Simulation summary

Q: What does PBEsol give for Al5As3P2 (#160)?
A: The average electron effective mass is 0.31 m0.